Simulation summary

compound	symmetry	functional	result
SrPtAsO6	#149	r2SCAN	n(O 2p) per atom summed over filled states 4.9; EF-referenced center of mass of the occupied O 2p partial DOS -3.26 eV
La2PtSn2	#12	r2SCAN	n(Sn 5s) per atom summed over filled states 1.4; EF-referenced center of mass of the occupied Sn 5s partial DOS -7.54 eV; n(Sn 5p) per atom summed over filled states 2.8; EF-referenced center of mass of the occupied Sn 5p partial DOS -2.40 eV
LiBi3O4Cl2	#38	r2SCAN	n(Cl 3p) per atom summed over filled states 5.6; mean energy of the filled chlorine 3p states measured from the valence band edge -1.56 eV
C4H9FNO3P	P212121	r²SCAN+rVV10	n(C 2p) per atom summed over filled states 2.8; mean energy of the filled carbon 2p states measured from the valence band edge -4.59 eV; n(H 1s) per atom summed over filled states 0.6; mean energy of the filled hydrogen 1s states measured from the valence band edge -5.09 eV; n(P 3p) per atom summed over filled states 1.3; mean energy of the filled phosphorus 3p states measured from the valence band edge -4.65 eV
RbAgBiCl6	#5	r²SCAN+rVV10	n(Bi 6p) per atom summed over filled states 1.8; n(Cl 3p) per atom summed over filled states 5.5; mean energy of the filled chlorine 3p states measured from the valence band edge -1.88 eV
SrRhCuGe2	#119	r2SCAN	n(Ge 4p) per atom summed over filled states 3.2; EF-referenced center of mass of the occupied Ge 4p partial DOS -3.09 eV
Zr2NiSb2	P63/mmc	r2SCAN	n(Sb 5p) per atom summed over filled states 3.7; EF-referenced center of mass of the occupied Sb 5p partial DOS -4.08 eV
Mg2Ga7	#162	r2SCAN	n(Ga 4s) per atom summed over filled states 1.3; EF-referenced center of mass of the occupied Ga 4s partial DOS -5.73 eV; n(Ga 4p) per atom summed over filled states 2.1; EF-referenced center of mass of the occupied Ga 4p partial DOS -3.78 eV
K2MgSnCl6	#14	r²SCAN+rVV10	n(K 3p) per atom summed over filled states 6.0; mean energy of the filled potassium 3p states measured from the valence band edge -12.26 eV; n(Sn 5s) per atom summed over filled states 1.9; mean energy of the filled tin 5s states measured from the valence band edge -4.29 eV; n(Sn 5p) per atom summed over filled states 1.3; n(Cl 3p) per atom summed over filled states 5.7
VNi3Rh	#8	r2SCAN	n(V 3d) per atom summed over filled states 3.9; EF-referenced center of mass of the occupied V 3d partial DOS -2.39 eV; n(Ni 3d) per atom summed over filled states 8.8; EF-referenced center of mass of the occupied Ni 3d partial DOS -2.20 eV; n(Rh 4d) per atom summed over filled states 8.3; EF-referenced center of mass of the occupied Rh 4d partial DOS -3.36 eV
LaIr6Ge4	#187	r2SCAN	n(Ge 4s) per atom summed over filled states 1.4; EF-referenced center of mass of the occupied Ge 4s partial DOS -9.91 eV; n(Ge 4p) per atom summed over filled states 2.8; EF-referenced center of mass of the occupied Ge 4p partial DOS -4.77 eV
Ba8IrPtAu2	#10	r2SCAN	n(Ba 5p) per atom summed over filled states 6.0; EF-referenced center of mass of the occupied Ba 5p partial DOS -14.28 eV; n(Ir 5d) per atom summed over filled states 8.9; EF-referenced center of mass of the occupied Ir 5d partial DOS -1.86 eV; n(Pt 5d) per atom summed over filled states 9.5; EF-referenced center of mass of the occupied Pt 5d partial DOS -2.95 eV
C5H12MnN2O9	#2	r²SCAN+U+rVV10	n(C 2p) per atom summed over filled states 2.2; mean energy of the filled carbon 2p states measured from the valence band edge -5.87 eV; n(O 2p) per atom summed over filled states 4.9; mean energy of the filled oxygen 2p states measured from the valence band edge -4.55 eV
AgCd2(PO4)2	P-1	r2SCAN	n(Ag 4d) per atom summed over filled states 9.4; mean energy of the filled silver 4d states measured from the valence band edge -3.15 eV; n(Cd 4d) per atom summed over filled states 9.9; mean energy of the filled cadmium 4d states measured from the valence band edge -6.77 eV; n(P 3p) per atom summed over filled states 1.0; mean energy of the filled phosphorus 3p states measured from the valence band edge -5.59 eV
Y2Rh3Ga	#166	r2SCAN	n(Y 4d) per atom summed over filled states 2.0; EF-referenced center of mass of the occupied Y 4d partial DOS -2.54 eV; n(Rh 4d) per atom summed over filled states 8.4; EF-referenced center of mass of the occupied Rh 4d partial DOS -2.47 eV; n(Ga 4s) per atom summed over filled states 1.1; EF-referenced center of mass of the occupied Ga 4s partial DOS -7.41 eV
Li5CuTe3	#15	r2SCAN	n(Cu 3d) per atom summed over filled states 9.9; mean energy of the filled copper 3d states measured from the valence band edge -1.41 eV; n(Te 5s) per atom summed over filled states 1.7; mean energy of the filled tellurium 5s states measured from the valence band edge -10.77 eV; n(Te 5p) per atom summed over filled states 5.3; mean energy of the filled tellurium 5p states measured from the valence band edge -2.35 eV
RbAg2NbCl8	P-1	r²SCAN+rVV10	n(Rb 4p) per atom summed over filled states 6.0; mean energy of the filled rubidium 4p states measured from the valence band edge -10.08 eV; n(Ag 4d) per atom summed over filled states 9.9; mean energy of the filled silver 4d states measured from the valence band edge -2.41 eV; n(Nb 4d) per atom summed over filled states 3.5; n(Cl 3p) per atom summed over filled states 5.4
C15H12N4O4S	#2	r²SCAN+rVV10	n(N 2p) per atom summed over filled states 3.1; mean energy of the filled nitrogen 2p states measured from the valence band edge -5.53 eV; n(S 3p) per atom summed over filled states 3.7; mean energy of the filled sulfur 3p states measured from the valence band edge -3.93 eV
Cs2LiAl3F12	R-3m	r2SCAN	n(Cs 5p) per atom summed over filled states 5.9; mean energy of the filled cesium 5p states measured from the valence band edge -4.22 eV; n(Al 3p) per atom summed over filled states 0.5; mean energy of the filled aluminum 3p states measured from the valence band edge -3.63 eV; n(F 2p) per atom summed over filled states 5.7; mean energy of the filled fluorine 2p states measured from the valence band edge -1.78 eV
La3Sn	#221	r2SCAN	n(La 5d) per atom summed over filled states 2.3; EF-referenced center of mass of the occupied La 5d partial DOS -1.24 eV; n(La 4f) per atom summed over filled states 0.1; EF-referenced center of mass of the occupied La 4f partial DOS -0.90 eV; n(Sn 5s) per atom summed over filled states 1.3; EF-referenced center of mass of the occupied Sn 5s partial DOS -7.09 eV
TlMnScSe3	#63	r²SCAN+rVV10	n(Tl 6s) per atom summed over filled states 1.9; mean energy of the filled thallium 6s states measured from the valence band edge -4.60 eV; n(Tl 6p) per atom summed over filled states 1.0; n(Mn 3d) per atom summed over filled states 5.4; mean energy of the filled manganese 3d states measured from the valence band edge -2.73 eV; n(Sc 3d) per atom summed over filled states 1.7
Nb2Pd9Te	#123	r2SCAN	n(Te 5p) per atom summed over filled states 4.2; EF-referenced center of mass of the occupied Te 5p partial DOS -4.33 eV
Ti4CoNiAs2	#6	r2SCAN	n(Ti 3d) per atom summed over filled states 3.0; EF-referenced center of mass of the occupied Ti 3d partial DOS -1.89 eV; n(Co 3d) per atom summed over filled states 7.9; EF-referenced center of mass of the occupied Co 3d partial DOS -2.13 eV; n(Ni 3d) per atom summed over filled states 8.8; EF-referenced center of mass of the occupied Ni 3d partial DOS -2.52 eV
CsAg2VSe4	#40	r²SCAN+rVV10	n(Se 4p) per atom summed over filled states 4.7; mean energy of the filled selenium 4p states measured from the valence band edge -2.65 eV